Simulation summary

A Zn atom (bonded to 4 O; 3.97 Å from the defect) at interstitial H (charge -1; as a hydroxyl; nearest metals Ga at 2.5 Å, Zn at 2.5 Å, Ga at 2.9 Å, Zn at 2.9 Å and Zn at 3.2 Å) in amorphous InGaZnO4 of low density (4.75 g/cm³) was studied in DFT (r2SCAN) (remark: such values missed their lab check; a learned potential made the glass; metals trap two of the electrons, and in HSE06 such forms are almost never as stable as charge +1; includes a lasting rearrangement of the glass), where its ⁶⁷Zn quadrupole coupling C_Q (eQV_zz/h) equals 23.6 MHz and its quadrupole asymmetry parameter η equals 0.32.